DFT results

According to r2SCAN, In on Si's site next to interstitial Si in diamond cubic Si (Fd-3m) (in its lowest form at each charge) has a lowest principal value of the defect elastic dipole, q = +1, Fermi energy at the valence-band maximum (expansion positive) of 9.3 eV, a middle of the three eigenvalues of the elastic dipole P, charge state q = +1, Fermi level pinned at the VBM, P > 0 for expansion of 9.3 eV and a largest principal value of the elastic dipole tensor in charge state +1 with the Fermi level at the VBM (positive for lattice expansion) of 18.9 eV.
At the DD-r2SCAN level, a vacancy–hydrogen defect pair (V_O–H_i) in hafnium orthosilicate (HfSiO4) (No. 141) (lowest formation energy configuration for each q) (remark: the supercell may bias an open shell's anisotropy; a doubtful electronic state; not checked against measurements) shows a lowest principal value of the defect elastic dipole, q = -2, Fermi energy at the valence-band maximum (expansion positive) of -3.1 eV, a middle of the three eigenvalues of the elastic dipole P, charge state q = -2, Fermi level pinned at the VBM, P > 0 for expansion of 4.1 eV and a largest principal value of the elastic dipole tensor in charge state -2 with the Fermi level at the VBM (positive for lattice expansion) of 10.9 eV.